Computed values

| compound | symmetry | system | functional | result |
|---|---|---|---|---|
| Zr4Co3NiSi4 (zirconium cobalt nickel silicide) | I-42m | under biaxial strain of +0.5% in the (001) plane | DFT-r2SCAN | N(E) within ~0.4 eV of E_F 0.811 states/eV per atom; spin polarization near E_F -46.29 %; maximum local spin moment 0.813 μ_B |
| VCoSi (vanadium cobalt silicide) | Pnma | strained +1.8% in shear between [100] and [010] | DFT-PBEsol | N(E) within ~0.4 eV of E_F 0.751 states/eV per atom; strain energy per atom 1.933 meV per atom; tangential stress 2.931 GPa |